{"compound": "BiAs3S6", "space_group": "P21/m", "method": "r²SCAN + SOC", "remark": "The undoped crystal's own electrons and holes change the coefficient by 10 μV/K or more up to 10¹⁹ per cm³ at 900 K, and the second set's often at heavier doping and lower temperature too. Those values hang on the gap, and on giving electrons and holes the same relaxation time. r2SCAN usually makes a gap too narrow. HSE06 gives these bands a gap of 1.26 eV", "intrinsic S(600 K) along the σ_max axis [μV K⁻¹]": -402, "intrinsic S(900 K) along the σ_max axis [μV K⁻¹]": -292, "thermopower S at 600 K (undoped, direction of second-highest electrical conductivity) [μV K⁻¹]": -214, "thermopower S at 900 K (undoped, direction of second-highest electrical conductivity) [μV K⁻¹]": -116, "Seebeck coefficient S of the undoped material at 600 K along the principal axis of lowest conductivity [μV K⁻¹]": 401, "Seebeck coefficient S of the undoped material at 900 K along the principal axis of lowest conductivity [μV K⁻¹]": 288}
{"compound": "NbNaKOF5", "space_group": "Pna21", "method": "r2SCAN", "highest electromechanical coupling k² in the thickness-shear mode [%]": 1.6, "highest e31,f under substrate clamping [C/m2]": 0.15, "maximum piezoelectric energy-harvesting figure of merit (FOM) [GPa]": 0.45}
{"compound": "half-Heusler SnNiTi", "space_group": "F-43m", "system": "conduction-band electrons", "method": "r²SCAN + SOC", "remark": "The undoped crystal's own electrons and holes change the coefficient by 10 μV/K or more up to 10¹⁹ per cm³ at 600 K and up to 10²⁰ at 900 K, and the second set's often at heavier doping and lower temperature too. Those values hang on the gap, and on giving electrons and holes the same relaxation time. HSE06 gives these bands a gap of 0.60 eV", "300 K Seebeck coefficient when doped to 1e+18 carriers per cubic centimeter [μV K⁻¹]": -592, "300 K Seebeck coefficient when doped to 1e+19 carriers per cubic centimeter [μV K⁻¹]": -394, "300 K Seebeck coefficient when doped to 1e+20 carriers per cubic centimeter [μV K⁻¹]": -204, "300 K Seebeck coefficient when doped to 1e+21 carriers per cubic centimeter [μV K⁻¹]": -64}
{"compound": "Mg7SiN6", "space_group": "Ibam", "system": "at 300 K", "method": "r2SCAN", "upper cut-off frequency enclosing 50% of the integrated spectral thermal conductivity κ(ω) for 100 nm grains [cm-1]": 104, "upper cut-off frequency enclosing 90% of the integrated spectral thermal conductivity κ(ω) for 100 nm grains [cm-1]": 307}
{"compound": "1T-HfSe2", "space_group": "P-3m1", "system": "electrons", "method": "HSE06 + SOC", "maximum PF/τ at 300 K with a Seebeck coefficient of at least 100 μV/K in magnitude [×10¹⁰ W/(m K² s)]": 26}
{"compound": "ordered Mg0.9375Zn0.0625O", "space_group": "P4/mmm", "method": "r2SCAN", "static k value": 10}
{"compound": "Ir4Si5", "space_group": "P21/m", "method": "HSE06 + SOC", "Seebeck coefficient S of the undoped material at 300 K along the principal axis of lowest conductivity [μV K⁻¹]": -6, "Seebeck coefficient S of the undoped material at 600 K along the principal axis of lowest conductivity [μV K⁻¹]": -11, "Seebeck coefficient S of the undoped material at 900 K along the principal axis of lowest conductivity [μV K⁻¹]": -16}
{"compound": "titanium manganese iridium silicide TiMnIrSi", "space_group": "F-43m", "system": "at 600 K", "method": "r2SCAN", "cubic anharmonicity of the forces at classical thermal amplitudes as a percentage of the harmonic term": 15, "100 × τ_4ph⁻¹/τ_total⁻¹ for heat-carrying modes": 7, "percent of lattice heat conduction due to interband phonon tunneling": 2}
{"compound": "barium manganese molybdenum oxide BaMnMoO6", "space_group": "P312", "method": "r²SCAN+U and HSE06", "highest longitudinal piezoelectric constant e [C/m2]": 0.08, "maximum longitudinal piezoelectric strain constant [pC/N]": 2.2, "highest piezoelectric d constant for shear deformation [pC/N]": 8.9, "hydrostatic charge coefficient dh (absolute value) [pC/N]": 0.0, "max. longitudinal piezo voltage constant g [mV m/N]": 11.8, "highest thickness coupling coefficient k_t² [%]": 0.0}
{"compound": "sodium strontium phosphide NaSrP", "space_group": "P-62m", "method": "r²SCAN and r²SCAN+rVV10", "remark": "signs depend on the cell's orientation", "Pockels tensor component r11 (electronic part) [pm/V]": -1.53}
{"compound": "CuYCaTeS2", "space_group": "Cmcm", "method": "r2SCAN", "Ca-projected ⟨ωph⟩ [cm-1]": 153, "Y-projected ⟨ωph⟩ [cm-1]": 139, "Cu-projected ⟨ωph⟩ [cm-1]": 125, "Te-projected ⟨ωph⟩ [cm-1]": 108, "S-projected ⟨ωph⟩ [cm-1]": 227}
{"compound": "BaSb2O6", "space_group": "P-31m", "system": "at 300 K", "method": "r2SCAN", "κ-weighted median phonon group velocity for transport along the least conductive direction [km/s]": 1.6, "median relaxation time τ of the heat carriers in the most thermally resistive direction [ps]": 15}